DFT results

We ran HSE06 without dispersion (on r2SCAN+rVV10's structures) on Y<sub>2</sub>SnSe<sub>4</sub> (yttrium tin selenide) (R-3m, #166) (scheme: MBD-FI, parts: layers) and found that its E<sub>exf</sub> (HSE06, no dispersion) is -1.2 meV Å⁻². We ran HSE06 without dispersion (on r2SCAN+rVV10's structures) on MgSn<sub>18</sub>S<sub>41</sub> (magnesium tin sulfide) (P1, #1) (scheme: MBD-FI, parts: layers) and found that its E<sub>exf</sub> (HSE06, no dispersion) is -5.2 meV Å⁻². When GaSiSbSe (R3m, #160) (scheme: MBD-FI, parts: layers) is calculated with HSE06 without dispersion (on r2SCAN+rVV10's structures), the E<sub>exf</sub> (HSE06, no dispersion) is -0.9 meV Å⁻². When Tl<sub>2</sub>S (thallium sulfide) (P6<sub>3</sub>/mmc, #194) (scheme: MBD-FI, parts: layers) is calculated with HSE06 without dispersion (on r2SCAN+rVV10's structures), the E<sub>exf</sub> (HSE06, no dispersion) is 0.5 meV Å⁻².